Simulation summary

Calculations on the (1 1 0) surface plane of FeSi-type PtAl (outermost layer Pt, subsurface PtAl) with r²SCAN yield a half the trace of the surface stress tensor (tensile positive) of 1.5 N/m. With r²SCAN, we obtain for the (1 1 -1) surface plane of Fe3Ga4 in No. 12 (outermost layer half a layer of Fe, subsurface FeGa) a half the trace of the surface stress tensor (tensile positive) of 0.8 N/m. With r²SCAN, we obtain for the (10-10) surface of Ni2Ga3 in P-3m1 (ending in half a plane of Ga over NiGa) a half the trace of the surface stress tensor (tensile positive) of 1.2 N/m. With r²SCAN, we obtain for the (1 0 0) surface plane of Sc2PdAg in No. 123 (outermost layer half a layer of Sc, subsurface PdAg) a half the trace of the surface stress tensor (tensile positive) of 0.6 N/m. With r²SCAN, we obtain for the (0 0 1) surface plane of TaRh2 in No. 62 (outermost layer Rh, subsurface Ta) a half the trace of the surface stress tensor (tensile positive) of 2.7 N/m. With r²SCAN, we obtain for the (3 1 -1) surface plane of Y2Mo2C3 in No. 12 (outermost layer Mo, subsurface Y2C3) a half the trace of the surface stress tensor (tensile positive) of 1.2 N/m. With r²SCAN, we obtain for the (0001) surface plane of rhombohedral HoOF (outermost layer F, subsurface Ho) (remark: 4f levels left out) a half the trace of the surface stress tensor (tensile positive) of 2.3 N/m. With r²SCAN, we obtain for the (0 0 1) surface plane of Pt2GaSn in No. 11 (outermost layer Sn, subsurface 2 Pt) a half the trace of the surface stress tensor (tensile positive) of 0.5 N/m. With r²SCAN, we obtain for the (11-20) surface of La3Pt4 in R-3 (ending in half a plane of Pt over La) a half the trace of the surface stress tensor (tensile positive) of 0.8 N/m. Calculations on the (10-10) surface of TiCuSn in P63mc (ending in CuSn over 2 Ti) with r²SCAN yield a half the trace of the surface stress tensor (tensile positive) of 3.0 N/m. Calculations on the (1 1 -1) surface plane of LaAsO3 in No. 11 (outermost layer O, subsurface AsO) with r²SCAN yield a half the trace of the surface stress tensor (tensile positive) of 1.3 N/m. Calculations on the (10-11) surface plane of YFeCo3B in No. 191 (outermost layer half a layer of Y, subsurface Fe) with r²SCAN yield a half the trace of the surface stress tensor (tensile positive) of 0.9 N/m. With r²SCAN, we obtain for the (110) surface of MnPt8 in I4/mmm (ending in 3 Pt over MnPt2) a half the trace of the surface stress tensor (tensile positive) of 2.8 N/m. With r²SCAN, we obtain for the (1 0 1) surface plane of GdRhSi in No. 62 (outermost layer Gd2Si, subsurface Rh) a half the trace of the surface stress tensor (tensile positive) of 1.6 N/m. Calculations on the (1 0 0) surface plane of Heusler Ni2ZrIn in No. 225 (outermost layer half a layer of Ni, subsurface ZrIn) with r²SCAN yield a half the trace of the surface stress tensor (tensile positive) of 1.3 N/m. Calculations on the (11-20) surface plane of B8 AlP (outermost layer AlP, subsurface AlP) with r²SCAN yield a half the trace of the surface stress tensor (tensile positive) of -0.3 N/m. Calculations on the (0 1 1) surface plane of BaTeSe3 in No. 62 (outermost layer Se, subsurface Ba) with r2SCAN+rVV10 yield a half the trace of the surface stress tensor (tensile positive) of 0.0 N/m. Calculations on the (1 0 0) surface plane of Mg3MnO2(BO3)2 in No. 12 (outermost layer O, subsurface Mg, O and B) with r2SCAN+U yield a half the trace of the surface stress tensor (tensile positive) of 2.0 N/m. Calculations on the (0001) surface of HfZrAu2Ga2 in P-6m2 (ending in half a plane of Zr over Ga) with r²SCAN yield a half the trace of the surface stress tensor (tensile positive) of -1.0 N/m. Calculations on the (1 1 0) surface plane of L12 ZrPt3 (outermost layer half a layer of Pt, subsurface ZrPt) with r²SCAN yield a half the trace of the surface stress tensor (tensile positive) of 1.7 N/m. With r²SCAN, we obtain for the (10-12) surface plane of CaZn2As2 in No. 164 (outermost layer As, subsurface Zn) a half the trace of the surface stress tensor (tensile positive) of 0.2 N/m. With r²SCAN, we obtain for the (110) surface of GdAl2 in Fd-3m (ending in half a plane of Al over GdAl) a half the trace of the surface stress tensor (tensile positive) of 0.5 N/m. Calculations on the (210) surface of YGe in Pnma (ending in Ge over Y) with r²SCAN yield a half the trace of the surface stress tensor (tensile positive) of 1.4 N/m. Calculations on the (4 0 -1) surface plane of Ta2PtS6 in No. 12 (outermost layer S, subsurface S, Ta, S and Pt) with r2SCAN+rVV10 yield a half the trace of the surface stress tensor (tensile positive) of 0.5 N/m.